First-principles data

[r²SCAN] c-In₂O₃, N interstitial (Nᵢ), lowest-energy structure taken separately for each charge (remark: not checked against measurements): relaxation volume in charge state +1 with the Fermi level at the valence band maximum = 10.5 Å^3, charge-state +1 relaxation volume, Fermi level pinned to the conduction band edge = 15.9 Å^3
[r²SCAN] wurtzite AlN, Sn interstitial (Snᵢ), minimum-energy geometry along the jump path (remark: depends on the cell's size; a rival form or path lies close; not checked against measurements): V_rel (q = 0) = 28.6 Å^3
[HSE] zinc-blende GaAs [F-43m, No. 216], Mn interstitial (Mnᵢ), minimum-energy geometry along the jump path (remark: the same calculation in r2SCAN missed its lab check): relaxation volume in charge state +2 with the Fermi level at the valence band maximum = 19.3 Å^3, charge-state +2 relaxation volume, Fermi level pinned to the conduction band edge = 56.8 Å^3
[r2SCAN (VASP)] cubic Ru [Fm-3m, No. 225], Ru vacancy at an intrinsic stacking fault on the (111) plane: relaxation volume at a bulk-like site far from the fault plane = -3.9 Å^3
[DD-r2SCAN] 3C-SiC [F-43m, No. 216], B replacing C (B_C), lowest-energy structure taken separately for each charge (remark: not checked against measurements): V_rel (q = 0) = 4.9 Å^3, formation energy sensitivity to equibiaxial tensile strain in the (001) plane for the defect with charge 0, ∂E_form/∂ε = -97 meV/%, lowest slope of formation energy vs. tensile strain among defect orientations, uniaxial stress along [110], charge 0 = -76 meV/%, strain derivative of the defect formation energy for uniaxial stress along [110] (tensile strain positive), charge state 0, maximum over defect orientations = -27 meV/%
[DD-r2SCAN] diamond cubic Si, substitutional Tc (Tc_Si), lowest-energy structure taken separately for each charge: V_rel (q = 0) = 1.2 Å^3, (dE_f/dε_∥)_min over orientations, (001) biaxial strain, tension positive, q = 0 = -17 meV/%, largest (most positive or least negative) strain derivative of the formation energy among defect orientations, (001) biaxial tension, q = 0 = 7 meV/%, lowest slope of formation energy vs. tensile strain among defect orientations, uniaxial stress along [110], charge 0 = -8 meV/%, strain derivative of the defect formation energy for uniaxial stress along [110] (tensile strain positive), charge state 0, maximum over defect orientations = 3 meV/%
[RPBE] rock-salt TiN [Fm-3m], Pt on Ti's site next to a vacancy of Ti, in the lowest form on its migration path (remark: not checked against measurements): trace of the relaxation volume tensor = 6.0 Å^3
[GGA-PBEsol] hcp Co, substitutional Ga (Ga_Co) (remark: the same calculation in RPBE missed its lab check): trace of the relaxation volume tensor = 2.1 Å^3, dE_f/dε for biaxial strain in the (001) plane, tension positive = -42 meV/%, formation energy change per unit tensile strain under [100] uniaxial stress = -12 meV/%
[r²SCAN] beta-Si₃N₄, Mn replacing Si (Mn_Si), lowest-energy structure taken separately for each charge (remark: not checked against measurements): relaxation volume in charge state -1 with the Fermi level at the valence band maximum = 7.7 Å^3, charge-state -1 relaxation volume, Fermi level pinned to the conduction band edge = 5.4 Å^3
[GGA-PBEsol] C54-TiSi₂, Ga replacing Si (Ga_Si) (remark: not checked against measurements): trace of the relaxation volume tensor = 3.4 Å^3, dE_f/dε for biaxial strain in the (001) plane, tension positive = -46 meV/%, formation energy change per unit tensile strain under [100] uniaxial stress = -22 meV/%
[r²SCAN] tetragonal Ru-Al compound Ru₂Al₃ [I4/mmm, No. 139], vacant Ru site (Va_Ru): Ω_rel (supercell size: 125 sites) = -1.3 Å^3
[r²SCAN] rhombohedral perovskite LaAlO₃, Cu replacing Al (Cu_Al), lowest-energy structure taken separately for each charge (remark: rough, as the host's stress is far from linear; not checked against measurements): relaxation volume in charge state -1 with the Fermi level at the valence band maximum = 8.3 Å^3, charge-state -1 relaxation volume, Fermi level pinned to the conduction band edge = 9.3 Å^3